Computed values

Ta3NbO10 (Cm)
functional: GGA-PBEsol
remark: doubtful
electron effective mass: 0.42 m_e

rock-salt MgS (Fm-3m), +2.25% biaxial strain in the (111) plane
functional: GGA-PBE
electron effective mass: 0.35 m_e